monoclinic Sn6S2SeTe3(010) surface in C2/m, 6.4 Å slab; BEEF-vdW; electron work function: 4.38 eV
cubic HfIrCuAl(110) surface in F-43m, 8.8 Å slab; r2SCAN; electron work function: 4.16 eV
monoclinic Ir2Rh3(010) surface in P2_1/m, 7.6 Å slab; PBEsol; electron work function: 5.39 eV
rhombohedral TiCoSi4(11-20) surface in R-3m, 9.0 Å slab; PBEsol; electron work function: 4.51 eV
orthorhombic MgRuGa(100) surface in Amm2, 6.3 Å slab; r2SCAN; electron work function: 4.33 eV
tetragonal HfPt2Au(110) surface in P4/mmm, 7.3 Å slab; PBEsol; electron work function: 4.89 eV
hexagonal ordered Ba0.5Ca0.5As(11-20) surface in P-6m2, 7.1 Å slab; rev-vdW-DF2 (remark: doubtful: the cells may differ in a second way, such as a distortion that only some of them made, so their differences needn't come from the stated change); electron work function: 2.91 eV
trigonal Li2RuBr6 in P-31m, two-dimensional crystal, 1L; r2SCAN+D3(BJ)-ATM (remark: doubtful: the run may have ended in a false, metastable or unconverged electronic or spin state); electron work function: 6.47 eV